Simulation summary

Formula & Symmetry & Method & Net moment [μB per atom] \\
\hline
AlCoRuNi & Pmmm, orthorhombic & DFT (r2SCAN) & 0.78 \\